RhAlCu2 (space group Pmm2, orthorhombic); r²SCAN; crystallographic density D_x 8.311 g/cc; mean nearest-neighbour (NN) spacing 2.521 Å; unit-cell parameter a 2.729 Å; unit-cell edge length b 8.215 Å; c-axis length 4.580 Å; mean distance between the aluminum site and the 12 closest atoms 2.635 Å
silver indium telluride (AgInTe2) (space group Pmn21, orthorhombic); r²SCAN; crystallographic density D_x 5.777 g/cc; mean nearest-neighbour (NN) spacing 2.764 Å; vs experiment: AgInTe2 (chalcopyrite, I-42d): density = 6.12 g/cm³ (X-ray)
Mn2Rh4NiPd (space group Cmmm, orthorhombic); PBEsol; crystallographic density D_x 11.01 g/cc; mean nearest-neighbour (NN) spacing 2.582 Å; unit-cell parameter a 7.301 Å; unit-cell edge length b 7.558 Å; c-axis length 3.752 Å; mean distance between the manganese site and the 12 closest atoms 2.636 Å
PtV2Ge4 (space group R-3m, rhombohedral); r²SCAN; crystallographic density D_x 8.162 g/cc; mean nearest-neighbour (NN) spacing 2.551 Å; unit-cell parameter a 3.751 Å; c-axis length 29.43 Å; mean distance between the vanadium site and the 8 closest atoms 2.659 Å